Simulation summary

formula, theory, activation barrier from the adsorbed reactant [eV], energy of the transition state relative to the gas-phase reactant [eV]
"HfSi(210) surface reaction Si2H6* → SiH3SiH2* + H* (Si-terminated slab, cell edges b < c < a)", RPBE//rev-vdW-DF2, 0.23, -0.44